Computed values

PdCo4Hf5 (P4/mmm, tetragonal), v_{Hf}[0] defect (site 3 of 3), 40-atom cell, μi = μi(pure element) by r2SCAN+rVV10 (remark: doubtful: it includes the strain energy of another functional's geometry) => E_form 2.75 eV
NbLiO3 (Pm, monoclinic), P_{O} defect (2-fold site), 1-in-18 replacement by PBEsol+SOC => total spin magnetic moment of the cell 1 Bohr magnetons, largest on-site spin moment 0.306 Bohr magnetons, largest orbital moment magnitude on any atom 0.003 Bohr magnetons
Au12InSb3 (Fmm2) by GGA-PBEsol (remark: doubtful: the cell and its end members may not have kept one structure) => enthalpy of mixing ΔH_mix from the Pmmn end members Au3In and Au3Sb -4.801 meV atom⁻¹
LiNbO3-type MgTiO3 (R3c), Mn substituting for Ti, 25% Mn by r²SCAN => total spin magnetic moment of the cell 3 Bohr magnetons, largest on-site spin moment 2.574 Bohr magnetons